Simulation summary

compound, symmetry, case, theory, result
Cd4SeS3, Pmn21, conduction electrons, HSE06 + SOC, Seebeck coefficient at 600 K (doping 1e+18 per cm³) -350 μV/K; Seebeck coefficient at 600 K (doping 1e+19 per cm³) -167 μV/K; Seebeck coefficient at 600 K (doping 1e+20 per cm³) -51 μV/K
defect chalcopyrite Ga2HgSe4, -, at T = 600 K, r2SCAN+rVV10, median free path (heat carriers) 35 nm; median speed (heat carriers) 1.8 km/s; median lifetime (heat carriers) 18 ps